At the harmonic transition-state theory on RPBE//rev-vdW-DF2 level, the reaction Mo(CH2CHCH2)Cp(CO)2* + H* → MoCp(CO)2* + CH3CHCH2* on Mo(110) precovered with 4.6 H per nm² (1.75 nm² cell) (remark: a bond is so stretched that an adsorbate may be little more than its pieces; an adsorbed state may be short-lived; a lower path, on which other bonds change too, may exist; the barrier may be too low, as DFT didn't follow the whole path; DFT didn't follow the whole path; may be too fast, as any rise to the separated fragments isn't counted) shows a 200 °C forward rate constant per site at unit coverages, log10(k/s⁻¹) of 1.7, a 300 °C forward rate constant per site at unit coverages, log10(k/s⁻¹) of 3.7 and a 400 °C forward rate constant per site at unit coverages, log10(k/s⁻¹) of 5.1.